{"formula": "Y₂AlN₃", "sg": "C2/m, monoclinic", "xc": "r2SCAN+SOC", "hole eff. mass (directional harmonic avg.) [m_e]": 0.370}
{"formula": "Zn7HgS8", "sg": "P3m1", "xc": "DFT (PBE)", "hole eff. mass (directional harmonic avg.) [m_e]": 0.394}